Calculated properties

gas-phase silylation reaction WCl5 + SiH4 → W(SiH3)Cl4 + HCl; ωB97X-D3(BJ); first reactant's reacting W–Cl bond length 2.30 Å; Mayer bond order of the reacting W-Cl bond in the first reactant 1.10; Hirshfeld partial charge on the W atom of the first reactant 0.51 e; H–Si bond length (reacting bond, second reactant) 1.48 Å; H–Si Mayer bond order in the second reactant (reacting bond) 0.96
Si, Rh_Si defect, charge 0, spin 1/2, about C3v symmetry, nucleus: Si with 4 Si at 2.35 to 2.36 Å, 5.88 Å from the atom with the most spin, mean of 3 alike; PBEsol on HSE06 geometries (remark: sensitive to the k-mesh; the isotropic part lacks core polarization); ²⁹Si isotropic hf coupling (Axx + Ayy + Azz)/3 -7.90 MHz; ²⁹Si anisotropic HFCC A_aniso (A∥ = A_iso + 2A_aniso) -1.44 MHz
clean Cu(100), ordered monolayer of the alkyne C10H18 (R-C≡CH → RCC* + ½ H2, R = octyl), 4.51 × 10¹⁴ molecules/cm², 2 per cell; optB88-vdW on rev-vdW-DF2 geometries (remark: this kind of calculation missed its lab check; such changes were mostly too negative; noisy by about 0.05 eV); work function difference (coated minus uncoated) -1.70 eV
rutile TiO2 with 2 Al_Ti and 1 V_O per 8-f.u. cell, minimum-energy configuration among those examined, no residual stress, sp. gr. Cm, rutile parent-cell axes (a ≤ b); r2SCAN+rVV10 (remark: not checked against measurements; a lower form of the rutile cell exists); a 4.534 Å; b-axis lattice constant 4.534 Å; c-axis lattice constant 2.954 Å; V/Z 30.35 Å^3; largest cell-angle deviation Δθ_max from 90° 1.7 degrees